First-principles data

Compound; Space group; Theory; Result; experiment
tetragonal Hf₂Zr₂O; No. 123; r²SCAN; "mass density 9.99 g/cm³; decomposition energy ΔE_d (compound minus competing phases) 55 meV/atom; atomisation energy per atom 6.57 eV per atom; density of states at the Fermi energy 0.67 per eV per atom"; -
orthorhombic CaTa₂O₄; No. 25; r²SCAN; "mass density 8.76 g/cm³; atomisation energy per atom 6.95 eV per atom"; -
orthorhombic Pa₃ZrN₄; No. 65; r²SCAN; "mass density 12.20 g/cm³; decomposition energy ΔE_d (compound minus competing phases) 17 meV/atom; atomisation energy per atom 7.31 eV per atom; density of states at the Fermi energy 0.48 per eV per atom"; -
NiAu17In9Sn9; P31m; r²SCAN; "mass density 11.46 g/cm³; decomposition energy ΔE_d (compound minus competing phases) 7 meV/atom; atomisation energy per atom 3.35 eV per atom; density of states at the Fermi energy 0.27 per eV per atom"; -
cubic zirconium oxysulfide; -; r²SCAN; "mass density 4.94 g/cm³; decomposition energy ΔE_d (compound minus competing phases) -30 meV/atom; atomisation energy per atom 6.63 eV per atom"; density = 4.87 g/cm³ (cubic)
cubic Rh₈H₇; No. 225; PBEsol; "mass density 11.06 g/cm³; decomposition energy ΔE_d (compound minus competing phases) 43 meV/atom; density of states at the Fermi energy 1.31 per eV per atom"; -
trigonal SrCu₂GeSe₄; No. 152; r²SCAN; "mass density 5.19 g/cm³; decomposition energy ΔE_d (compound minus competing phases) 20 meV/atom; atomisation energy per atom 3.75 eV per atom"; SrCu2GeSe4 (orthorhombic, Ama2): density = 5.279 g/cm³ (single crystal, from X-ray cell)
tetragonal RbZr₂OTeSe; No. 123; r2SCAN+rVV10; "mass density 5.42 g/cm³; decomposition energy ΔE_d (compound minus competing phases) 120 meV/atom; atomisation energy per atom 5.32 eV per atom; density of states at the Fermi energy 0.34 per eV per atom"; -
monoclinic MgAl₂SnN₄; No. 7; r²SCAN; "mass density 4.38 g/cm³; atomisation energy per atom 4.97 eV per atom"; -
orthorhombic NbFeSi₂; No. 55; r²SCAN; "mass density 6.49 g/cm³; decomposition energy ΔE_d (compound minus competing phases) 31 meV/atom; atomisation energy per atom 5.59 eV per atom; density of states at the Fermi energy 0.50 per eV per atom"; -
triclinic Li₅Ga₁₁Sb₆SiSe₉S₃; No. 1; r2SCAN+rVV10; "mass density 4.48 g/cm³; decomposition energy ΔE_d (compound minus competing phases) 40 meV/atom; atomisation energy per atom 3.46 eV per atom"; -
trigonal Sr₇MgBe₁₃As₁₄; No. 143; r²SCAN; "mass density 4.37 g/cm³; decomposition energy ΔE_d (compound minus competing phases) 28 meV/atom; atomisation energy per atom 3.71 eV per atom"; -